First-principles data

We ran PBE on ordered CdS0.5Se0.5 (P-4m2) (+3% biaxial strain in the (110) plane) and found that its volume is 28 Å³ per atom.